Simulation summary

At the DD-PBE0 level, trigonal CsGeSbI$_6$ [No. 149] shows a theoretical minimum direct energy gap of 3.538 eV.

At the rVV10 level, C2H8CaN2O4Te2 [P21/c] (at 8 GPa) shows a theoretical minimum direct energy gap of 2.709 eV.

According to HSE06+D3, triclinic C$_{10}$H$_5$ClS$_3$ [No. 2] has a theoretical minimum direct energy gap of 2.083 eV and a harmonic mean of the directional hole effective masses of 4.944 m_0.

According to r2SCAN+SOC, trigonal Li$_2$CdSTe [No. 156] has a theoretical minimum direct energy gap of 1.874 eV.

According to DD-RSH-CAM, Mg2HgZnS4 [Cm] has a theoretical minimum direct energy gap of 2.954 eV and a median ħω of optical transitions of 7.968 eV.

According to GGA-PBEsol, rhombohedral Hg$_2$Zn$_3$S$_5$ [No. 160] (under uniaxial strain of -1% in the [1-100] direction) has a theoretical minimum direct energy gap of 0.486 eV.

According to SCAN, tetragonal RbMnSb [No. 129] has a theoretical minimum direct energy gap of 0.991 eV.

According to TPSSh, triclinic Sn$_2$SiGe$_3$Se$_{12}$ [No. 1] has a theoretical minimum direct energy gap of 1.990 eV.

According to HSE06, monoclinic RuAsSe [No. 4] (biaxial ε$_∥$ = +1%, (001) plane) has a theoretical minimum direct energy gap of 1.915 eV, an elastic strain energy of 3.745 meV/atom and a mean in-plane stress (negative in compression) of 3.550 GPa.

According to LC-ωPBE, orthorhombic SiS2 [Ibam] (+1% uniaxial strain along [001]) has a theoretical minimum direct energy gap of 9.847 eV.

According to r²SCAN, LiNbO3-type ZnGeO$_3$ (at p = 4.5 GPa) has a theoretical minimum direct energy gap of 2.596 eV.

According to HSE06, hexagonal LaAlSiO [No. 186] (at p = 5 GPa) has a theoretical minimum direct energy gap of 1.578 eV and a harmonic mean of the directional hole effective masses of 0.658 m_0.

At the evGW0@PBEsol level, orthorhombic CO$_2$ [No. 60] shows a theoretical minimum direct energy gap of 10.87 eV.

At the HSEsol level, orthorhombic Lu$_2$S$_3$ [No. 62] (under uniaxial strain of -1% in the [001] direction) shows a theoretical minimum direct energy gap of 1.400 eV.

At the HSE06 level, hexagonal MoSi$_2$ (biaxial ε$_∥$ = +1.6%, (10-10) plane) shows a theoretical minimum direct energy gap of 1.134 eV, an elastic strain energy of 10.94 meV/atom and a mean in-plane stress (negative in compression) of 8.270 GPa.

According to HSE06@PBE, orthorhombic PbBrCl [No. 65] has a theoretical minimum direct energy gap of 3.572 eV.

According to r2SCANh, orthorhombic In$_3$VO$_4$ [No. 44] has a theoretical minimum direct energy gap of 1.701 eV.

According to r2SCAN-L, cubic Cr$_4$SnS$_8$ [No. 216] (++−− spin pattern) has a theoretical minimum direct energy gap of 0.549 eV.

According to HLE16, trigonal Mo$_2$SSe$_2$Te [No. 156] has a theoretical minimum direct energy gap of 0.322 eV.

Measurements on WS2 (R3m) find a smallest direct gap of 2.06 eV (3R, 77 K, A exciton transition energy, exciton binding not added). At the GFN1-xTB (tight binding) level, 3R-WS$_2$ [No. 160] (remark: doubtful: it relaxed to a cell whose proportions differ from the given one's by over 8%) shows a theoretical minimum direct energy gap of 2.160 eV.

According to HSE12s, monoclinic C$_6$H$_{18}$Cl$_2$N$_2$Pd [No. 12] has a theoretical minimum direct energy gap of 4.374 eV.

At the HSE06 level, orthorhombic Cu$_3$ClI$_2$ [No. 44] shows a theoretical minimum direct energy gap of 2.460 eV and a harmonic mean of the directional hole effective masses of 0.556 m_0.

According to HSE06+D3, monoclinic C$_4$H$_{12}$Ag$_2$N$_4$O$_8$Pt [No. 14] (at p = 1.5 GPa) has a theoretical minimum direct energy gap of 2.681 eV.

In the lab, Y2O3 (Ia-3) at ambient pressure shows a band gap of 5.5 eV. According to HSE06, Gd2S3-type Y$_2$O$_3$ (at p = 5 GPa) has a theoretical minimum direct energy gap of 4.262 eV.